DFT results

initially bare Si(100), with buckled dimers (p(2×2)), then modified (added Cl: 1.7 per nm²), recoil ejection of SiCl from the surface, kick along the outward normal to the group SiCl as a whole, which has 3 Si-Si bonds to the surface and whose Si lies 1.93 Å below the highest atom, 1.18 nm² cell at 0 K, one trajectory after a recoil of 9.227 eV / r2SCAN molecular dynamics / restoring force on SiCl at 9.84 fs 3.36 eV/Å / restoring force on SiCl at 20.49 fs 4.52 eV/Å / restoring force on SiCl at 34.32 fs 3.18 eV/Å / restoring force on SiCl at 50.8 fs 1.89 eV/Å / restoring force on SiCl at 68.78 fs 1.81 eV/Å / restoring force on SiCl at 90.39 fs 1.27 eV/Å
H-containing amorphous SiOCN (11 at.% H, simulated as Si40O40N18C10H14), one HF molecule, at one cell's bottleneck, centred 2.55 Å from the nearest atom of the undisturbed glass, closest contact H to O 2.33 Å / r2SCAN+rVV10 (remark: the glass is a bond-switching model; for the intact gas, which may also react with the glass) / site-to-site jump distance across the barrier 3.8 Å / largest net host-atom displacement for the hop across the barrier 0.1 Å / single-jump Ea from the less stable side (coarser settings) 0.16 eV / barrier height of that single hop above the lower of its two minima, at coarser numerical settings 0.31 eV
a-In–Ga–Zn–O with cation ratio In:Ga:Zn = 1:3:2, In atom (with a share of the trapped electrons; neighbours O at 2.07, 2.18, 2.26 and 2.29 Å; nearest metal Ga at 2.70 Å; 1.71 Å from the defect) at an O vacancy (charge 0; the missing O was bonded to 2 In and 1 Ga; nearest metals Ga at 1.6 Å, In at 1.7 Å, In at 2.2 Å, Zn at 2.7 Å and Ga at 2.7 Å) / HSE06 on r2SCAN geometries (remark: such values missed their lab check, which had only other elements; a learned potential made the glass) / C_Q (e²qQ/h) of ¹¹⁵In 408 MHz / EFG tensor asymmetry 0.34
a-In–Ga–Zn–O with cation ratio In:Ga:Zn = 1:2:1, Ga atom (bonded to 4 O at 1.79 to 1.91 Å) (the higher in coupling of 2 such), defect-free, quenched sample 4 / r2SCAN (remark: such values missed their lab check; a learned potential made the glass; the sign means little, as η is near 1) / gallium-71 quadrupolar coupling C_Q 15.2 MHz / EFG tensor asymmetry 0.93